At the r2SCAN level, NiFeHf2 in No. 123 shows an electrons per atom (filled shells, Hf 5d) of 3.1, a band centre from the Fermi level (filled shells, Hf 5d) of -2.59 eV, an electrons per atom (filled shells, Fe 3d) of 6.9, a band centre from the Fermi level (filled shells, Fe 3d) of -1.80 eV, an electrons per atom (filled shells, Ni 3d) of 8.8 and a band centre from the Fermi level (filled shells, Ni 3d) of -2.43 eV.
According to r2SCAN+rVV10, Ba3Sr2Au4Zn2 in P-3m1 has a permittivity at 633 nm (ε1) of -10 and a permittivity at 633 nm (ε2) of 9.0.